Computed values

With PBEsol, we obtain for ceria (CeO₂) ((001) in-plane biaxial strain of -1.6%) an elastic strain energy of 8.902 meV per atom and a mean in-plane stress (negative in compression) of -6.675 GPa.
With PBEsol, we obtain for VCo5 [Cmmm] (remark: doubtful) a longitudinal acoustic velocity (polycrystalline average) of 6.643 km/s, a polycrystalline shear wave velocity of 3.712 km/s and a θ_D from elastic constants of 562.1 K.
With r²SCAN, we obtain for Zr3Co4Ge4 [Immm] (-2.4% biaxial strain in the (001) plane) a maximum first-shell Ge–neighbour separation r_max of 2.835 Å and a strain component in the direction normal to (001) of 1.539 %.
With r²SCAN, we obtain for the tin mercury sulfide SnHgS₂ [No. 160] a B_0 of 33 GPa.
Calculations on BaIrNiAs2 [I-4m2] with r²SCAN yield a formation energy of -0.71 eV atom⁻¹.
With PBEsol, we obtain for the calcium vanadium oxide CaV₂O₆ [No. 12] ((001) in-plane biaxial strain of -4.5%) a lowest zone-center optical phonon frequency (negative if imaginary) of 110.7 cm^-1, an average electronic part of the relative permittivity of 3.999 and a long-wavelength index of refraction (isotropic average) of 2.000.
With r2SCAN+D3(BJ), we obtain for Sc₄OSe₃ [No. 65] (using the Sc₄CSe₃ cell parameters) (remark: doubtful: the average over energy may be far from the value at the Fermi level itself, and can even change the other way) an electronic density of states near the Fermi level (within about 0.2 eV) of 0.409 states/eV per atom.
With r2SCAN+SOC, we obtain for La₂GeMoO₈ [No. 82] ((001) in-plane biaxial strain of +2.4%) a calculated band-gap energy of 2.84 eV.
With MACE-MPA-0 (machine-learned potential), we obtain for beta-PbO₂ ([100] axis strained uniaxially by +1.5%) an elastic strain energy of 0.587 meV per atom and a σ (uniaxial, tension positive) of 0.855 GPa.
With GFN1-xTB (tight binding), we obtain for 2H-SiC (sheared by +4.5% between the [1-100] and [0001] axes) an elastic strain energy of 7.663 meV per atom and a shear stress component of 4.814 GPa.
With PET-OMAD-S (machine-learned potential), we obtain for the magnesium tin mercury selenide MgSn₂HgSe₄ [No. 10] (remark: without LO-TO splitting) a highest-frequency Γ mode without LO–TO splitting of 209 cm^-1.
Calculations on the yttrium ruthenium silicide Y₂RuSi [No. 38] with MACE-MPA-0 (machine-learned potential) yield a mean atomic volume of 22.0 Å3/atom.
Calculations on MoSi2-type Ti₂Zn [No. 139] with r2SCAN+SOC yield a mean atomic volume of 16.1 Å3/atom.
With PBEsol, we obtain for Zr₂V₂C₃Si [No. 44] a formation energy of -0.25 eV atom⁻¹.
With LDA, we obtain for ordered Sc₀.₅Ga₀.₅N [No. 129] (using the ScAlN₂ cell parameters) (remark: doubtful: the gap is so narrow that the bands may be crossed or inverted) a calculated minimum direct band gap of 0.141 eV.
With MACE-MPA-0 (machine-learned potential), we obtain for ZrNb₂CN₂ [No. 139] a formation energy of -0.99 eV atom⁻¹.
With r²SCAN, we obtain for thortveitite-type Co₂P₂O₇ a total magnetic moment per atom of 0.55 μ_B/atom.
With HSE06, we obtain for Sb₃Se₂ [No. 166] a formation energy of -0.07 eV atom⁻¹.
Calculations on the magnesium cadmium mercury selenide MgCd₂Hg₂Se₅ [No. 119] with AK13 yield a calculated minimum direct band gap of 1.175 eV.
With PET-OMat-S (machine-learned potential), we obtain for the strontium aluminum telluride SrAl₂Te₄ [No. 66] a B_0 of 22 GPa.
With TM, we obtain for intermetallic BaPdCuGa [No. 160] (biaxially strained by +3% in the (0001) plane, cell otherwise fixed) (remark: doubtful: the cell isn't fully relaxed) an electronic density of states near the Fermi level (within about 0.2 eV) of 0.628 states/eV per atom, a mean Fermi velocity ⟨v_F⟩ of 4.900 10⁵ m/s, an elastic strain energy of 19.66 meV per atom and a mean in-plane stress (negative in compression) of 4.828 GPa.
With r2SCAN+D3(BJ), we obtain for BaSrCd₂O₂S₂ [No. 156] a mean atomic volume of 22.4 Å3/atom.
With HSE06, we obtain for Co4P4SeS3 [R3] an a-axis length of 7.698 Å, a cell length c of 9.381 Å, a calculated density of 5.534 g/cm^3, a mean nearest-neighbor separation of 2.189 Å and an average bond length from P to its 4 closest atoms of 2.232 Å.
Calculations on the lithium zinc aluminum oxide LiZn₂AlO₄ [No. 121] with r2SCAN+D3(BJ)-ATM (remark: doubtful: it includes the strain energy of another functional's geometry) yield a formation energy of -2.30 eV atom⁻¹.